Simulation summary

formula & space group & system & functional & theoretical band gap [eV] \\
\hline
rock-salt TaC & Fm-3m & (111) biaxial strain, ε = -2.4% & GGA-PBEsol & 0.00 \\
ScNb3C2P2 & P3m1 & ε_[1-100] = -0.5%, uniaxial & HISS & 0.00 \\
C6H6S6 & P21/c & +1.6% uniaxial strain along [010] & r2SCAN+D4 & 2.55 \\
Pb3CdTe4 & R-3m & - & GW (G0W0 from r2SCAN) & 0.66 \\
InGaMgO4 & R3m & +1.6% (0001) biaxial strain, out-of-plane dimension fixed & PBEsol0 & 4.11 \\
ordered SiS1.5Se0.5 & P1 & ordered Cm structure & r2SCAN+D4 & 3.02 \\
CH4N2Te & Pnma & - & PBEsol+D3 & 2.69 \\
ordered Ga0.5Al0.5Se & P-6m2 & (0001) biaxial strain, ε = -2% & DD-r2SCANH & 2.40 \\